DFT-r2SCAN predicts that HfGeSe (space group P4/nmm) has a size of the Ge NMR quadrupolar coupling CQ of 68.5 MHz, a highest pure quadrupole resonance frequency of germanium of 11.4 MHz, an electric field gradient Vzz at Se of -3.57 ×10²¹ V/m² and a Se quadrupolar asymmetry parameter ηQ of 0.00.

DFT-r2SCAN predicts that ZrTiCo (space group P4/nmm) has a dip position in the reflection spectrum of 510 nm and a minimum reflectance of the dip of 49 %.

r²SCAN+rVV10 gives C12H11N3O4 (space group P2_1) a formation enthalpy of -0.22 eV atom⁻¹.

DFT-r2SCAN gives Fe2Tb2Si2C (space group C2/m) a nearest-neighbour Fe–C distance of 1.79 Å, a nearest-neighbour Fe–Si distance of 2.30 Å and a nearest-neighbour Tb–C distance of 2.58 Å.

DFT-r2SCAN predicts that Pd7Au (space group Fm-3m) has a volume per atom of 15.3 Å^3/atom.

DFT-r2SCAN predicts that BiCo5Zr12 (space group Immm) has a number of 6p electrons per bismuth atom in filled states of 3.7 and a DOS-weighted average of E − EF over occupied Bi 6p states of -3.69 eV.

DFT-r2SCAN predicts that Mg2Rh3Si (space group Cmmm) has an Im ε_inter at ħω = 3 eV of 11 and an Im ε_inter at ħω = 5 eV of 6.5.

DFT-r2SCAN gives Ca8Si11 (space group Imm2) a 400–700 nm absorption cross section per volume of a sphere in water in the small-particle limit of 12 μm²/μm³ and a 700–1350 nm absorption cross section per volume of a sphere in water in the small-particle limit of 9.5 μm²/μm³.